DFT results

According to r2SCAN meta-GGA, SnHgCu$_{2}$STe$_{3}$ [Cm, monoclinic] (at 4.5 GPa) has a longest distance from Te to its first shell of neighbours of 2.770 Å and a change in volume of -6.930 %.
At the r2SCAN meta-GGA level, the rhodium copper telluride RhCuTe$_{4}$ [P2/m, monoclinic] (at 8 GPa) shows a longest distance from Te to its first shell of neighbours of 2.919 Å and a change in volume of -14.26 %.
At the r2SCAN meta-GGA level, Ga2SeTe2 [Imm2] (at 4 GPa) shows a longest distance from Te to its first shell of neighbours of 2.626 Å and a change in volume of -10.56 %.
At the r2SCAN meta-GGA level, HgAg$_{2}$GeS$_{2}$Te$_{2}$ [C2, monoclinic] (-1.5% uniaxial strain along [010]) shows a longest distance from Te to its first shell of neighbours of 2.833 Å and a mean transverse strain of 0.618 %.
At the r2SCAN meta-GGA level, Sc$_{2}$HgSe$_{2}$Te$_{2}$ [C2, monoclinic] (+1.5% biaxial strain in the (001) plane) shows a longest distance from Te to its first shell of neighbours of 2.816 Å and a strain normal to the (001) plane of -1.277 %.
According to r2SCAN meta-GGA, KTe [Pbam] has a longest distance from Te to its first shell of neighbours of 2.851 Å.